DFT results

Li7NbO6 (R3), neutral Nb interstitial, 28-atom cell, from the pure elements by r2SCAN meta-GGA → formation energy 3.22 eV
LaY4Al2, (11-20) film, thickness t ≈ 8 Å (ordered-cell indices), In substitution at the outermost Al sites by HSE06 hybrid DFT → work function 3.43 eV
ordered CaBiO2I0.25Br0.75 (Cm) by HSE06 hybrid DFT → volume 20.5 Å³ per atom
(100) La3Fe2N3P2 surface (I4/mmm), slab thickness = 5.6 Å by HSE06 hybrid DFT (remark: doubtful: the cells may differ in a second way, such as a distortion that only some of them made, so their differences needn't come from the stated change) → work function 2.71 eV
Ca2PdZn7 (C222) by r2SCAN meta-GGA → lattice constant a 5.794 Å, lattice constant b 5.822 Å, lattice constant c 10.91 Å
Ti2Au (I4/mmm), neutral vacant gold site, cell size N_atoms = 27 by r²SCAN+SOC → density of states within about 0.4 eV of the Fermi level 0.696 states/eV per atom
(100) ordered ZrIn0.5Al0.5 surface (I-4m2), slab thickness = 10.4 Å by DFT (PBEsol) → density of states within about 0.2 eV of the Fermi level 0.848 states/eV per atom
Sr3Zr2RuO9 (P4/mmm), Y substituting for Sr (site 1 of 2), 1 in 6 by r2SCAN meta-GGA (remark: doubtful) → net spin moment of the cell 3.08 μB
LaAg8Zn4 (C2/m), neutral Ag-on-Zn antisite, 26-atom cell, from the pure elements by HSE06 hybrid DFT (remark: doubtful: it includes the strain energy of another functional's geometry) → formation energy 0.35 eV
Ti2Ru (I4/mmm), vanadium-for-titanium substitution, 1 out of 18 by r²SCAN-L → density of states within about 0.4 eV of the Fermi level 0.947 states/eV per atom
Ag2Cu3 (R-3m) by PET-OMat-S (machine-learned potential) → elastic constant C44 26.92 GPa, Poisson's ratio (Hill average) 0.375, longitudinal speed of sound in a polycrystal 4.071 km/s, transverse speed of sound in a polycrystal 1.819 km/s, elastic Debye temperature 251.2 K
Nb4AlGeC2 (P-6m2), neutral argon at an interstitial site, 32-atom supercell, elemental reference states by DFT (PBEsol) → formation energy 7.50 eV